DFT results

orthorhombic Zr3Ba8Sb4O24 [Cmmm, orthorhombic] (ion: Cu, by: interstitial, directions: 1) was studied in a search for hops corrected in HSE06 (with a learned potential, which alone relaxed some or all structures), where its migration barrier for interstitial Cu along the easiest path, by HSE06 equals 3.21 eV.

Within HSE06 (on a learned potential's structures, which DFT didn't relax again where its forces were small, with any size correction from that potential's own relaxations, and in HSE06's lattice), orthorhombic VCa2O4 [Pbam, orthorhombic] is found to have a migration barrier for interstitial Cu along the easiest path, by HSE06 of 1.49 eV.

cubic Ta2Ti2Sr3O12 [Pn-3m, cubic] (ion: Cu, by: interstitial, directions: 1) was studied in HSE06 (on a learned potential's structures, which DFT didn't relax again where its forces were small, with any size correction from that potential's own relaxations, and in HSE06's lattice) (remark: here with no correction for the supercell's size), where its migration barrier for interstitial Cu along the easiest path, by HSE06 equals 3.88 eV.

monoclinic MnSiO3 [C2/c, monoclinic] was studied in HSE06 (on a learned potential's structures, which DFT didn't relax again where its forces were small, with any size correction from that potential's own relaxations, and in HSE06's lattice), where its migration barrier for interstitial Cu along the easiest path, by HSE06 equals 0.46 eV.